Q: What does PBEsol give for Tl2Te5 (#87) (biaxial ε_∥ = -1.6%, (110) plane)?
A: The energy difference ΔE with respect to the unstrained lattice is 2.986 meV atom⁻¹ and the direction-averaged in-plane stress σ_ip (positive for tension) is -0.856 GPa.

Q: What does r²SCAN give for BaSr2Cl6 (P-6) (-1.5% biaxial strain in the (0001) plane)?
A: The energy difference ΔE with respect to the unstrained lattice is 3.072 meV atom⁻¹ and the direction-averaged in-plane stress σ_ip (positive for tension) is -1.160 GPa.

Q: What does PET-OMat-S (machine-learned potential) give for Cu2NiCo (#156) (biaxial ε_∥ = -1%, (0001) plane)?
A: The energy difference ΔE with respect to the unstrained lattice is 2.531 meV atom⁻¹ and the direction-averaged in-plane stress σ_ip (positive for tension) is -3.702 GPa.

Task: estimate the rev-vdW-DF2 result for Al4Mg3 (#12) (biaxial ε_∥ = +1%, (001) plane) (remark: doubtful: it includes the strain energy of another functional's geometry).
Answer: energy difference ΔE with respect to the unstrained lattice -1.619 meV atom⁻¹

Q: What does MACE-MPA-0 (machine-learned potential) give for Sc6InN7 (C2/m) (+4.5% shear strain between [010] and [100])?
A: The energy difference ΔE with respect to the unstrained lattice is 11.58 meV atom⁻¹ and the shearing stress is 7.079 GPa.

Task: estimate the PBEsol result for a free-standing 2D crystal of BiSb3Te6 (in-plane strain: +1%, biaxial).
Answer: energy difference ΔE with respect to the unstrained lattice 1.211 meV atom⁻¹ and average in-plane stress (tensile positive) 0.735 N/m

Task: estimate the SevenNet-0 (machine-learned potential) result for chalcopyrite SnZnP2 (#122) (ε_[001] = -1.5%, uniaxial).
Answer: energy difference ΔE with respect to the unstrained lattice 0.856 meV atom⁻¹ and tension-positive uniaxial stress -0.775 GPa

Task: estimate the GFN1-xTB (tight binding) result for Pb5STe4 (I4/mmm) (+3% uniaxial strain along [100], other dimensions held).
Answer: energy difference ΔE with respect to the unstrained lattice 11.09 meV atom⁻¹ and tension-positive uniaxial stress 4.138 GPa

Task: estimate the SevenNet-0 (machine-learned potential) result for Pb2FeNbO6 (P4/mmm) (+0.5% biaxial strain in the (100) plane).
Answer: energy difference ΔE with respect to the unstrained lattice 0.549 meV atom⁻¹ and direction-averaged in-plane stress σ_ip (positive for tension) 1.315 GPa

Q: What does MEAM (force field) give for CoCu3 (Cmmm) (-1.5% biaxial strain in the (001) plane)?
A: The energy difference ΔE with respect to the unstrained lattice is 4.459 meV atom⁻¹ and the direction-averaged in-plane stress σ_ip (positive for tension) is -4.083 GPa.

Task: estimate the PBE+D3(BJ) result for beta-GaSe (P63/mmc) (-1% biaxial strain in the (0001) plane).
Answer: energy difference ΔE with respect to the unstrained lattice 1.794 meV atom⁻¹ and direction-averaged in-plane stress σ_ip (positive for tension) -1.126 GPa

Task: estimate the GFN1-xTB (tight binding) result for ordered AlAs0.75Sb0.25 (#25) (biaxial ε_∥ = -2.4%, (100) plane).
Answer: energy difference ΔE with respect to the unstrained lattice 9.226 meV atom⁻¹ and direction-averaged in-plane stress σ_ip (positive for tension) -2.696 GPa

Q: What does r2SCAN+rVV10 give for Ta3VO10 (Amm2) (+1.6% biaxial strain in the (001) plane)?
A: The energy difference ΔE with respect to the unstrained lattice is 4.638 meV atom⁻¹ and the direction-averaged in-plane stress σ_ip (positive for tension) is 2.864 GPa.

Q: What does CHGNet 0.3.0 (machine-learned potential) give for Sc2O3 (#167) (ε_[0001] = -2%, uniaxial)?
A: The energy difference ΔE with respect to the unstrained lattice is 2.386 meV atom⁻¹ and the tension-positive uniaxial stress is -3.027 GPa.

Q: What does PET-OMat-S (machine-learned potential) give for ordered Zr0.5Ti0.5Si2 (#22) (ε_[100] = -2.4%, uniaxial)?
A: The energy difference ΔE with respect to the unstrained lattice is 7.821 meV atom⁻¹ and the tension-positive uniaxial stress is -6.856 GPa.

Task: estimate the SevenNet-l3i5 (machine-learned potential) result for KLiTa2O6 (R3) (+1.5% biaxial strain in the (0001) plane, other dimensions held).
Answer: energy difference ΔE with respect to the unstrained lattice 5.087 meV atom⁻¹ and direction-averaged in-plane stress σ_ip (positive for tension) 4.527 GPa

Task: estimate the PET-OMAD-S (machine-learned potential) result for MgCdHf2O6 (R3) (+2.25% shear strain between [0001] and [11-20]).
Answer: energy difference ΔE with respect to the unstrained lattice 0.960 meV atom⁻¹ and shearing stress 1.128 GPa

Q: What does PBEsol give for ordered NiGe0.5Si0.5 (#11) (biaxial ε_∥ = +1.6%, (100) plane) (remark: doubtful)?
A: The energy difference ΔE with respect to the unstrained lattice is 4.436 meV atom⁻¹.

Q: What does MACE-MPA-0 (machine-learned potential) give for Cu5Zn (P-3m1) (+2.4% biaxial strain in the (11-20) plane)?
A: The energy difference ΔE with respect to the unstrained lattice is 9.291 meV atom⁻¹ and the direction-averaged in-plane stress σ_ip (positive for tension) is 4.891 GPa.

Task: estimate the LDA result for alpha-In2CdSe4 (under +4.5% shear between [110] and [001]).
Answer: energy difference ΔE with respect to the unstrained lattice 4.122 meV atom⁻¹ and shearing stress 1.089 GPa

Task: estimate the PBE+D3 result for anatase-type SnO2 (ε_[001] = +1%, uniaxial).
Answer: energy difference ΔE with respect to the unstrained lattice 0.502 meV atom⁻¹ and tension-positive uniaxial stress 1.232 GPa

Task: estimate the r²SCAN result for Cd3Se2Te (P3m1) (+3% biaxial strain in the (0001) plane, other dimensions held).
Answer: energy difference ΔE with respect to the unstrained lattice 17.46 meV atom⁻¹ and direction-averaged in-plane stress σ_ip (positive for tension) 2.827 GPa

Task: estimate the PBE+D3(BJ) result for Mo3TaSe8 (#187) (biaxial ε_∥ = +1.6%, (0001) plane).
Answer: energy difference ΔE with respect to the unstrained lattice 6.413 meV atom⁻¹ and direction-averaged in-plane stress σ_ip (positive for tension) 3.279 GPa

Task: estimate the LDA result for hexagonal diamond Si (#194) (biaxial ε_∥ = +2.4%, (0001) plane).
Answer: energy difference ΔE with respect to the unstrained lattice 15.73 meV atom⁻¹ and direction-averaged in-plane stress σ_ip (positive for tension) 5.135 GPa